Computed values

crystal, method, remark, reaction energy with each species adsorbed separately [eV]
the reaction Ru(CH2CHCHCH2)* → Ru(CH2CHCHCH)* + H* on Ru(0001), RPBE//rev-vdW-DF2, this method puts whole depositions too far uphill, -0.12